DFT results

At the PET-OMat-S (machine-learned potential) level, cubic Rb2NaFeBr6 (Fm-3m) (remark: not the ground state) shows a lowest optical phonon at the zone centre (negative if imaginary) of -26.50 cm⁻¹. At the PBEsol level, LiMgAsO4 (I-4) shows a lowest optical phonon at the zone centre (negative if imaginary) of 188.9 cm⁻¹, a mean electronic relative permittivity of 2.698, a long-wavelength refractive index (mean over directions) of 1.643 and a birefringence (extraordinary less ordinary index) of 0.033. According to PET-OMat-S (machine-learned potential), orthorhombic SrLi2Pt (Cmcm) has a lowest optical phonon at the zone centre (negative if imaginary) of 41.46 cm⁻¹. At the MEAM (force field) level, tetragonal NiCo3 (P4/mmm) shows a lowest optical phonon at the zone centre (negative if imaginary) of 111.9 cm⁻¹. According to rev-vdW-DF2, cubic NaCaTlSn (F-43m) has a lowest optical phonon at the zone centre (negative if imaginary) of 49.17 cm⁻¹. According to MACE-MPA-0 (machine-learned potential), tetragonal Mn4Co3Ni (I4/mmm) has a lowest optical phonon at the zone centre (negative if imaginary) of 157.5 cm⁻¹. At the PET-MAD-S 1.6 (machine-learned potential) level, monoclinic ScTi5N6 (C2/m) shows a lowest optical phonon at the zone centre (negative if imaginary) of 190.8 cm⁻¹. At the PET-OMat-S (machine-learned potential) level, triclinic InAsS3Se (P1) shows a lowest optical phonon at the zone centre (negative if imaginary) of 50.03 cm⁻¹. At the PET-MAD-S 1.6+D3(BJ) (machine-learned potential) level, monoclinic C8H4Cl2N2 (C2/c) (P = 8 GPa) shows a lowest optical phonon at the zone centre (negative if imaginary) of 77.28 cm⁻¹. At the r²SCAN level, hexagonal ordered Si0.5Sn0.5 (P6_3mc) (+3% (0001) biaxial strain) shows a lowest optical phonon at the zone centre (negative if imaginary) of 52.82 cm⁻¹. At the SevenNet-l3i5 (machine-learned potential) level, tetragonal Zr5Se4 (I4/m) shows a lowest optical phonon at the zone centre (negative if imaginary) of 76.00 cm⁻¹. At the PBEsol level, Pt2VTeSe5 (Cm) shows a lowest optical phonon at the zone centre (negative if imaginary) of 79.56 cm⁻¹. At the SevenNet-l3i5 (machine-learned potential) level, cubic YVO3 (Pm-3m) shows a lowest optical phonon at the zone centre (negative if imaginary) of -187.0 cm⁻¹. According to PBEsol, monoclinic Ba3Ag2Sb4 (C2/m) has a lowest optical phonon at the zone centre (negative if imaginary) of 38.11 cm⁻¹. According to r²SCAN, cubic scandium nitride (+0.5% (001) biaxial strain) has a lowest optical phonon at the zone centre (negative if imaginary) of 289.3 cm⁻¹. At the PET-OMat-S (machine-learned potential) level, hexagonal MnCoGe (P-62m) shows a lowest optical phonon at the zone centre (negative if imaginary) of 82.23 cm⁻¹. At the SevenNet-l3i5 (machine-learned potential) level, Cd2HgSSe2 (Cmc21) shows a lowest optical phonon at the zone centre (negative if imaginary) of 29.22 cm⁻¹. At the PBEsol level, tetragonal Ta2MoSi2 (P4/mbm) shows a lowest optical phonon at the zone centre (negative if imaginary) of 94.96 cm⁻¹. According to PBEsol+D3, orthorhombic H5PCl2 (Imm2) has a lowest optical phonon at the zone centre (negative if imaginary) of -26.81 cm⁻¹. At the PBEsol level, hexagonal Sc3Ir2Ag3 (P-62m) shows a lowest optical phonon at the zone centre (negative if imaginary) of 72.95 cm⁻¹. According to SevenNet-0 (machine-learned potential), orthorhombic NiSb2O6 (nickel antimonate) (Cmmm) has a lowest optical phonon at the zone centre (negative if imaginary) of 94.17 cm⁻¹. According to PET-OMat-S (machine-learned potential), beta-USi2 (P6/mmm) (+1% biaxial strain in the (10-10) plane) has a lowest optical phonon at the zone centre (negative if imaginary) of 155.3 cm⁻¹. At the r²SCAN level, tetragonal MnAu5Sb (P4/mmm) shows a lowest optical phonon at the zone centre (negative if imaginary) of 46.65 cm⁻¹. According to PET-OMAD-S (machine-learned potential), trigonal ordered Cd0.5Mg0.5S0.25Se0.75 (P3m1) has a lowest optical phonon at the zone centre (negative if imaginary) of 29.86 cm⁻¹.